Calculations on an O atom (bonded to 1 In, 1 Ga and 2 Zn at 1.85 to 2.28 Å) in amorphous InGaZnO4 with a low mass density of 5.53 g cm⁻³ (quenched sample no. 1, free of defects) with HSE06 on r²SCAN geometries (remark: such values missed their lab check; a learned potential made the glass) yield an oxygen-17 quadrupolar coupling C_Q of 3.12 MHz.